Crystal, System, Theory, Remark, Result
"HBr adsorbed on amorphous Si3N4 (NH2: 4.3 nm⁻², NH: 4.3 nm⁻²)", molecularly adsorbed at 0.86 per nm², r2SCAN+rVV10, "one small patch, and a learned potential made the glass; the surface is metastable, as it has a lower form; at best metastable, as a reacted form is lower in r2SCAN+rVV10", surface deformation energy 0.01 eV; deformation energy of the adsorbate 0.00 eV; interaction energy between the distorted adsorbate and distorted surface -0.34 eV; nonlocal dispersion component of E_ads -0.16 eV; change in zero-point vibrational energy on adsorption 0.04 eV; highest adsorbate harmonic frequency 2519 cm^-1
the gas-phase reaction Al(CH3CH(CH3)O)(CH3)2 + SiH(OSiH3)3 → Al(Si(OSiH3)3)(CH3CH(CH3)O)(CH3) + CH4, second reactant: a molecular model of a hydride; surface modeled: silica, ωB97M-V//ωB97X-D3(BJ), "another of the model's groups binds in the highest saddle, which may lie too low", Eckart transmission coefficient for the highest-energy transition state at 100 °C 2.9; Eckart transmission coefficient for the highest-energy transition state at 200 °C 1.9; Eckart transmission coefficient for the highest-energy transition state at 300 °C 1.5; Eckart transmission coefficient for the highest-energy transition state at 400 °C 1.3